{"formula": "PdLaMgSi₂", "sg": "I-4m2", "case": "(100) face, 6.3 Å thick", "xc": "DFT (r2SCAN)", "work function [eV]": 3.88}
{"formula": "Ag2Al", "sg": "C2/c", "case": "(001) surface, 4.6 Å film", "xc": "DFT-PBEsol", "remark": "doubtful", "work function [eV]": 4.63}
{"formula": "In₄Sr₃Ge₂", "sg": "C2/m", "case": "(110) face, 8.6 Å thick", "xc": "DFT-PBEsol", "work function [eV]": 3.49}
{"formula": "SbTeCl", "sg": "P3m1", "case": "isolated sheet, 1-layer slab", "xc": "TASK", "electron band mass [m_e]": 0.18}